DFT results

At the SCAN level, orthorhombic TiTa (Cmmm) (remark: doubtful: it includes the strain energy of another functional's geometry) shows an E − E(P-6m2) of -102.2 meV per atom.